Simulation summary

Mg2Sc2Pt3 (R-3m) was studied in PET-MAD-S 1.6 (machine-learned potential), where its ΔEf equals -1.1 eV per atom.
Within MACE-MPA-0 (machine-learned potential), ordered Si2.5Ge0.5P4 (R-3m) is found to have an isotropic aggregate VS of 3.347 km s⁻¹ and a θD from elastic constants of 430.7 K.